Computed values

When Hf5BN4 (I4/m) (at 3 GPa) is calculated with r²SCAN, the atomic volume is 11.9 A^3/atom.
When BiPTe2I2 (Pm) is calculated with PET-OMat-S+D3(BJ) (machine-learned potential), the atomic volume is 33.7 A^3/atom.